4H-SiC (P63mc), B on Si's site next to Mg on Si's site, 4H polytype, charge -1, spin 1, on the quasi-cubic site of Si and the quasi-cubic site of Si, about C1 symmetry, nucleus: C with 3 Si at 1.85 to 1.86 Å and 1 Mg at 2.16 Å, 3.53 Å from the atom with the most spin
functional: DD-PBE0 on HSE06 geometries
remark: the ground state is unsure
A$_{iso}$(¹³C): 18.1 MHz
¹³C anisotropic hyperfine parameter b (A∥ = a + 2b): 22.2 MHz
atomic spin population (Voronoi partitioning): 0.472 electrons

diamond (C), (S$_\text{C}$ + Al$_\text{C}$) complex, charge 0, spin 1/2, about Cs symmetry, nucleus: C with 4 C at 1.53 to 1.55 Å, 3.02 Å from the atom with the most spin, mean of 2 alike
functional: r2SCAN on HSE06 geometries
remark: in a test radical the isotropic part was over 25% off the all-electron value
A$_{iso}$(¹³C): 15.6 MHz
¹³C anisotropic hyperfine parameter b (A∥ = a + 2b): 0.66 MHz